r2SCAN on r2SCAN+rVV10 geometries predicts that an O atom (in C4H10O2Sb; bonded to C and Sb) of the adsorbed product of the step O-H* + Sb(OEt)3 → O-Sb(OEt)2* + EtOH on α-cristobalite SiO2(101) slab with single (Q3) silanols at a coverage of 4.9 nm⁻² (adsorbate coverage of 0.61 per nm²) (remark: the product may have lower forms) has an atoms-in-molecules (AIM) charge on O in the ground state of -1.19 e.